Within r2SCAN, N7 Sr1 Zr5 (#63) is found to have a nearest neighbours (Zr–N) of 2.02 Å and a nearest neighbours (Sr–N) of 2.51 Å.
Within r2SCAN, Au4 Cs3 K1 (#47) is found to have a nearest neighbours (K–Au) of 3.46 Å and a nearest neighbours (Cs–Au) of 3.60 Å.
As4 Hf3 Ni3 Pd1 (#6) was studied in r2SCAN, where its nearest neighbours (Ni–As) equals 2.35 Å, its nearest neighbours (Pd–As) equals 2.52 Å and its nearest neighbours (Hf–As) equals 2.59 Å.
Within r2SCAN, NiSi (Pmmn) is found to have a nearest neighbours (Ni–Si) of 2.33 Å.
Within r2SCAN, As4 Ba2 Ni3 (#69) is found to have a nearest neighbours (Ni–As) of 2.31 Å and a nearest neighbours (Ba–As) of 3.34 Å.
Within r2SCAN, B22 H2 Li2 O43 Sr8 (#2) is found to have a nearest neighbours (H–O) of 0.96 Å, a nearest neighbours (B–O) of 1.33 Å, a nearest neighbours (Li–O) of 1.91 Å and a nearest neighbours (Sr–O) of 2.50 Å.
Within r2SCAN, Cu1 Si1 Zr1 (#62) is found to have a nearest neighbours (Cu–Si) of 2.36 Å and a nearest neighbours (Zr–Si) of 2.78 Å.
Cu1 La1 Zn2 (#216) was studied in r2SCAN, where its nearest neighbours (Cu–Zn) equals 2.93 Å and its nearest neighbours (La–Zn) equals 2.93 Å.